DFT results

Sr2Pt7Ga12 (P-6, #174) was studied in r2SCAN, where its mean atomic volume equals 17.5 Å3/atom.
Within r2SCAN, Sc5Te8 (C2/m, #12) is found to have an elastic shear modulus of 18 GPa and a Young modulus of 47 GPa.
La4NiIr3 (Pmm2, #25) was studied in r2SCAN, where its bulk modulus B0 equals 80 GPa.
Within HSE06, chalcopyrite ZnGeP2 is found to have an E_form of -0.28 eV atom⁻¹. Experimentally, it has a formation enthalpy of -96.7 kJ/mol.
Within the study of doping limits (r2SCAN, against HSE06's band edges), GaAlN2 (Pna21, #33) is found to have an upper limit of the Fermi level under n-type doping, measured down from the CBM of -0.43 eV, an E_pin(p-type) − E_VBM of 0.27 eV and a max(n-type doping limit below CBM, p-type doping limit above VBM) of 0.27 eV.
The (2 2 -1) face of K2Mn3F8 (C2/m, #12) was studied in r2SCAN+U, where its surface energy σ equals 0.43 J m⁻².
Within an independent-particle absorption spectrum (r2SCAN, shifted to HSE06's gap), CsSrP (P4/nmm, #129) (gap: HSE06, wavelength: 589, thickness: 500) is found to have a calculated energy of the absorption threshold above the fundamental gap of 0.25 eV, a refractive index at 589 nm of 2.76 and a birefringence (λ = 589 nm) of 0.026.
PtAg6 (R-3m, #166) was studied in r2SCAN, where its E_form equals 0.02 eV atom⁻¹.
Within a search for surface states (r2SCAN), Be2SnSiAs4 (I-4, #82) (remark: may differ on a face or cut of like energy) is found to have a calculated intrusion of empty surface bands into the bulk gap of 0.51 eV, a calculated band gap narrowing due to occupied surface states of 0.00 eV and a calculated portion of the bandgap spanned by surface states of 0.51 eV.
Within r2SCAN+rVV10, HfAsSe (Immm) is found to have a net magnetic moment μ of 0.00 Bohr magnetons per atom.
μ-Nb6Co7 (R-3m) was studied in r2SCAN, where its elongation of the Wulff polyhedron equals 1, its Wulff shape flatness equals 1.03, its proportion of the equilibrium particle surface occupied by the dominant facet type equals 27 %, its weighted surface energy of the Wulff shape equals 2.68 J m⁻², its energy of formation for a particle 5 nanometres in size equals 0.204 eV atom⁻¹ and its sphericity of the Wulff shape equals 0.98.
A neutral oxygen vacancy defect (VO) in Bi2TiO5 (Cmc21, #36) was studied in r2SCAN+rVV10, where its total magnetic moment difference (cell with one vacancy minus perfect cell) equals 0.00 Bohr magnetons.
Within the study of a defect (r2SCAN, against HSE06's band edges), the iodine interstitial (I_i) in AgCuHgSnTe4 (I-4, #82) is found to have an E_form (mid-gap Fermi level, growth conditions favoring the defect) of 2.20 eV and a ΔEf of the interstitial (EF at mid-gap, μ of the pure element) of 1.14 eV.
Within r2SCAN, TaPd6In (P4/mmm, #123) is found to have an E_form of -0.48 eV atom⁻¹.
VMnFe4Si2 (R-3m, #166) was studied in r2SCAN, where its energy cost of the most favourable interchange of two atoms of different species equals -0.07 eV.
ZrRuTe (F-43m) was studied in r2SCAN, where its net magnetic moment μ equals 0.00 Bohr magnetons per atom.